Computed values

rock salt yttrium antimonide (Fm-3m)
functional: LAK
DOS within ~0.2 eV of EF: 0.106 states/eV per atom

bixbyite gallium(III) oxide
functional: DFT (PBEsol)
formation enthalpy: -1.95 eV/atom
expt.: Ga2O3 (C2/m): formation enthalpy -1080 kJ/mol (298 K)

In6GaSb2As5 (R3m)
functional: PET-MAD-S 1.6 (machine-learned potential)
formation enthalpy: -0.31 eV/atom

Sb2RuFeO6 (R3)
functional: RPBE
remark: doubtful: it includes the strain energy of another functional's geometry
formation enthalpy: -0.87 eV/atom